Q: What does r²SCAN give for a neutral P vacancy (site 1 of 2) in MgSiP2O8 (space group Amm2) (24-atom cell)?
A: The average outward movement of the atoms coordinating the defect site is -0.051 angstrom and the maximum host-atom displacement Δr_max is 0.645 angstrom.

Task: estimate the GGA-PBE result for V(C)⁰ (next to 6 Ta) in Ta3TiC4 (space group Pm-3m) (supercell size: 32 atoms).
Answer: average outward movement of the atoms coordinating the defect site 0.091 angstrom and maximum host-atom displacement Δr_max 0.091 angstrom